Calculated properties

| formula | case | method | remark | result |
|---|---|---|---|---|
| amorphous InGaZnO4 of low density (4.75 g/cm³) | O atom (bonded to 2 In and 2 Zn at 2.02 to 2.20 Å), defect-free, quenched sample 7 | r2SCAN | such values missed their lab check; a learned potential made the glass | quadrupole coupling C_Q of ¹⁷O 2.14 MHz; field-gradient asymmetry η 0.44 |
| amorphous multicomponent oxide with In, Ga and Zn cations in a mole ratio of 10:1:1 | O atom (bonded to 3 In and 1 Ga; 3.52 Å from the defect) at an O vacancy (charge +2; the missing O was bonded to 3 In and 1 Zn; nearest metals Zn at 2.1 Å, In at 2.2 Å, In at 2.3 Å, In at 2.3 Å and Ga at 3.4 Å) | r2SCAN | such values missed their lab check; a learned potential made the glass | quadrupole coupling C_Q of ¹⁷O -2.66 MHz; field-gradient asymmetry η 0.38 |
| amorphous multicomponent oxide with In, Ga and Zn cations in a mole ratio of 2:3:1 | O atom (bonded to 1 In, 2 Ga and 1 Zn; 3.40 Å from the defect) at interstitial H (charge +1; as a hydroxyl; nearest metals Ga at 2.6 Å, In at 2.6 Å, Ga at 2.7 Å, In at 2.8 Å and In at 3.0 Å) | r2SCAN | such values missed their lab check; a learned potential made the glass | quadrupole coupling C_Q of ¹⁷O 3.27 MHz; field-gradient asymmetry η 0.65 |
| amorphous In-Ga-Zn oxide (In:Ga:Zn = 1:1:4) | O atom (bonded to 4 Zn; 3.81 Å from the defect) at interstitial H (charge +1; as a hydroxyl; nearest metals Zn at 2.3 Å, Zn at 2.4 Å, Zn at 2.4 Å, In at 2.5 Å and Zn at 2.6 Å) | LAK on r²SCAN geometries | such values missed their lab check; a learned potential made the glass; includes a lasting rearrangement of the glass | quadrupole coupling C_Q of ¹⁷O -2.28 MHz |
| non-crystalline Ga2O3 | O atom (bonded to 4 Ga; 2.94 Å from the defect) at interstitial H (charge +1; as a hydroxyl; nearest metals Ga at 2.5 Å, Ga at 2.7 Å, Ga at 2.8 Å, Ga at 2.8 Å and Ga at 2.8 Å) | HSE06 on r²SCAN geometries | such values missed their lab check; a learned potential made the glass | quadrupole coupling C_Q of ¹⁷O -0.98 MHz |
| amorphous Ga-Zn oxide (Ga:Zn = 5:1) | O atom (bonded to 3 Ga; 3.92 Å from the defect) at interstitial H (charge -1; as a hydroxyl; nearest metals Ga at 2.6 Å, Zn at 2.7 Å, Ga at 3.1 Å, Ga at 3.2 Å and Ga at 3.3 Å) | r2SCAN | such values missed their lab check; a learned potential made the glass; metals trap two of the electrons, and in HSE06 such forms are almost never as stable as charge +1; includes a lasting rearrangement of the glass | quadrupole coupling C_Q of ¹⁷O 3.81 MHz; field-gradient asymmetry η 0.56 |
| non-crystalline In2O3 | O atom (neighbours In at 2.07 Å (which has 4 O), In at 2.13 Å (4 O), In at 2.26 Å (5 O), In at 2.29 Å (5 O); 3.95 Å from the defect) at an O vacancy (charge +2; the missing O was bonded to 4 In; nearest metals In at 2.2 Å, In at 2.3 Å, In at 2.3 Å, In at 2.7 Å and In at 3.6 Å) | HSE06 on r²SCAN geometries | such values missed their lab check; a learned potential made the glass; includes a lasting rearrangement of the glass | quadrupole coupling C_Q of ¹⁷O 2.44 MHz; field-gradient asymmetry η 0.79 |
| amorphous In-Ga-Zn oxide (In:Ga:Zn = 3:1:2) | O atom (bonded to 1 In, 1 Ga and 1 Zn; to 2 In, 1 Ga and 1 Zn without the defect; 2.81 Å from the defect) at an O vacancy (charge 0; the missing O was bonded to 1 In, 2 Ga and 1 Zn; nearest metals In at 1.7 Å, Ga at 2.0 Å, Zn at 2.1 Å, Ga at 2.2 Å and In at 3.7 Å) | HSE06 on r²SCAN geometries | such values missed their lab check; a learned potential made the glass; it may ionize in a larger cell | quadrupole coupling C_Q of ¹⁷O 4.28 MHz |
| amorphous In-Ga-Zn oxide (In:Ga:Zn = 2:1:2) | O atom (neighbours Zn at 1.93 Å (which has 4 O), Zn at 1.98 Å (4 O), Zn at 2.00 Å (4 O), In at 2.11 Å (5 O); 2.29 Å from the defect) at an O vacancy (charge +2; the missing O was bonded to 1 Ga and 3 Zn; nearest metals Ga at 1.8 Å, Zn at 2.0 Å, Zn at 2.2 Å, Zn at 2.7 Å and In at 3.6 Å) | r2SCAN | such values missed their lab check; a learned potential made the glass | quadrupole coupling C_Q of ¹⁷O -2.25 MHz; field-gradient asymmetry η 0.54 |
| amorphous multicomponent oxide with In, Ga and Zn cations in a mole ratio of 2:2:1 | O atom (bonded to 1 In and 2 Ga at 1.87 to 2.14 Å), defect-free, melt-quenched sample 3 | HSE06 on r²SCAN geometries | such values missed their lab check; a learned potential made the glass | quadrupole coupling C_Q of ¹⁷O 5.48 MHz |
| amorphous multicomponent oxide with In, Ga and Zn cations in a mole ratio of 2:1:3 | O atom (bonded to 1 In, 1 Ga and 1 Zn at 1.92 to 2.10 Å), defect-free, melt-quenched sample 1 | LAK on r²SCAN geometries | such values missed their lab check; a learned potential made the glass | quadrupole coupling C_Q of ¹⁷O -3.19 MHz |
| amorphous In-Ga-Zn oxide (In:Ga:Zn = 1:3:6) | O atom (bonded to 2 Ga; 3.89 Å from the defect) at an O vacancy (charge +2; the missing O was bonded to 1 Ga and 2 Zn; nearest metals Ga at 1.8 Å, Zn at 2.6 Å, Zn at 3.0 Å, Zn at 3.3 Å and Zn at 3.5 Å) | LAK on r²SCAN geometries | such values missed their lab check; a learned potential made the glass; includes a lasting rearrangement of the glass | quadrupole coupling C_Q of ¹⁷O -4.90 MHz |
| amorphous In-Ga-Zn oxide (In:Ga:Zn = 3:1:1) | O atom (neighbours Ga at 1.85 Å (which has 3 O), Zn at 2.03 Å (5 O), In at 2.26 Å (6 O), In at 2.33 Å (5 O); 2.81 Å from the defect) at an O vacancy holding one H (charge +1; as H on metal; the missing O was bonded to 2 In, 1 Ga and 1 Zn; nearest metals Ga at 1.9 Å, In at 2.4 Å, In at 2.5 Å, Zn at 2.6 Å and In at 3.4 Å) | LAK on r²SCAN geometries | such values missed their lab check; a learned potential made the glass | quadrupole coupling C_Q of ¹⁷O -3.23 MHz; field-gradient asymmetry η 0.60 |
| amorphous In-Zn-O with In:Zn = 1:3 | O atom (bonded to 1 In and 3 Zn at 1.94 to 2.40 Å), defect-free, melt-quenched sample 1 | HSE06 on r²SCAN geometries | such values missed their lab check; a learned potential made the glass | quadrupole coupling C_Q of ¹⁷O 5.40 MHz |
| amorphous multicomponent oxide with In, Ga and Zn cations in a mole ratio of 4:1:1 | O atom (bonded to 2 In and 1 Ga; 2.68 Å from the defect) at an O vacancy holding one H (charge -1; as H on metal; the missing O was bonded to 1 In and 2 Ga; nearest metals Zn at 1.7 Å, In at 1.8 Å, In at 2.3 Å, In at 2.4 Å and Ga at 3.5 Å) | LAK on r²SCAN geometries | such values missed their lab check; a learned potential made the glass; metals trap two of the electrons, and in HSE06 such forms are almost never as stable as charge +1 | quadrupole coupling C_Q of ¹⁷O 5.03 MHz |
| amorphous multicomponent oxide with In, Ga and Zn cations in a mole ratio of 1:2:1 | O atom (bonded to 2 In, 1 Ga and 1 Zn; 2.88 Å from the defect) at an O vacancy holding one H (charge -1; as H on metal; the missing O was bonded to 1 Ga and 3 Zn; nearest metals Zn at 1.7 Å, Zn at 1.8 Å, Zn at 2.3 Å, Ga at 2.8 Å and In at 3.5 Å) | r2SCAN | such values missed their lab check; a learned potential made the glass; metals trap two of the electrons, and in HSE06 such forms are almost never as stable as charge +1; the sign means little, as η is near 1 | quadrupole coupling C_Q of ¹⁷O -2.51 MHz; field-gradient asymmetry η 0.97 |
| amorphous multicomponent oxide with In, Ga and Zn cations in a mole ratio of 5:1:3 | O atom (bonded to 2 In and 2 Zn at 1.97 to 2.19 Å), defect-free, melt-quenched sample 3 | r²SCAN with semicore states | such values missed their lab check; a learned potential made the glass | quadrupole coupling C_Q of ¹⁷O 1.46 MHz |
| amorphous multicomponent oxide with In, Ga and Zn cations in a mole ratio of 4:2:3 | O atom (neighbours Ga at 1.88 Å (which has 4 O), In at 2.05 Å (5 O), In at 2.06 Å (5 O); 2.43 Å from the defect) at an O vacancy (charge 0; the missing O was bonded to 3 In and 1 Zn; nearest metals Zn at 1.8 Å, In at 2.1 Å, In at 2.6 Å, In at 2.7 Å and Ga at 3.1 Å) | r2SCAN | such values missed their lab check; a learned potential made the glass | quadrupole coupling C_Q of ¹⁷O 5.08 MHz; field-gradient asymmetry η 0.16 |
| amorphous multicomponent oxide with In, Ga and Zn cations in a mole ratio of 1:3:2 | O atom (of a hydroxyl; neighbours Ga at 1.95 Å (which has 3 O), In at 2.15 Å (6 O); H at 0.988 Å; 0.99 Å from the defect) at interstitial H (charge -1; as a hydroxyl; nearest metals Ga at 2.4 Å, In at 2.7 Å, In at 2.8 Å, Ga at 3.1 Å and Zn at 3.4 Å) | HSE06 on r²SCAN geometries | such values missed their lab check; a learned potential made the glass; metals trap two of the electrons, and in HSE06 such forms are almost never as stable as charge +1 | quadrupole coupling C_Q of ¹⁷O 5.94 MHz; field-gradient asymmetry η 0.72 |
| amorphous multicomponent oxide with In, Ga and Zn cations in a mole ratio of 2:1:1 | O atom (bonded to 1 Ga and 2 Zn; 3.63 Å from the defect) at interstitial H (charge -1; as H on metal; nearest metals Ga at 1.7 Å, Ga at 1.7 Å, Ga at 2.8 Å, Ga at 3.1 Å and Zn at 3.3 Å) | HSE06 on r²SCAN geometries | such values missed their lab check; a learned potential made the glass; usually not the lowest form at this charge | quadrupole coupling C_Q of ¹⁷O 5.72 MHz |
| amorphous In-Ga-O with In:Ga = 1:2 | O atom (bonded to 3 Ga; 2.42 Å from the defect) at an O vacancy (charge +2; the missing O was bonded to 4 Ga; nearest metals Ga at 2.1 Å, Ga at 2.1 Å, Ga at 2.1 Å, Ga at 2.2 Å and Ga at 3.3 Å) | HSE06 on r²SCAN geometries | such values missed their lab check; a learned potential made the glass | quadrupole coupling C_Q of ¹⁷O 6.76 MHz |
| amorphous multicomponent oxide with In, Ga and Zn cations in a mole ratio of 1:1:2 | O atom (bonded to 1 In, 1 Ga and 1 Zn at 1.86 to 2.23 Å), defect-free, melt-quenched sample 1 | HSE06 on r²SCAN geometries | such values missed their lab check; a learned potential made the glass | quadrupole coupling C_Q of ¹⁷O 5.18 MHz |
| amorphous Ga-Zn oxide (Ga:Zn = 1:2) | O atom (bonded to 4 Zn at 1.94 to 2.03 Å), defect-free, quenched sample 2 | LAK on r²SCAN geometries | such values missed their lab check; a learned potential made the glass | quadrupole coupling C_Q of ¹⁷O -1.93 MHz |
| amorphous In-Ga-O with In:Ga = 1:1 | O atom (bonded to 1 In and 2 Ga at 1.83 to 2.13 Å), defect-free, melt-quenched sample 1 | LAK on r²SCAN geometries | such values missed their lab check; a learned potential made the glass | quadrupole coupling C_Q of ¹⁷O 4.09 MHz |